1. low-cristobalite SiO2(101) carrying 4.9 single silanol (≡Si–OH) sites per nm², etch step (*O)3SiF + HF(g) + H2O(g) → (*O)2SiF2 + *OH + H2O(g) (HF breaking the Si-O back bond, with H2O as the proton's relay; biaxially strained by -2%), 1.57 nm² slab model: r²SCAN+rVV10 change in the cell's outward dipole (after the step, with any gaseous product gone, from the surface before the step) -0.03 e Å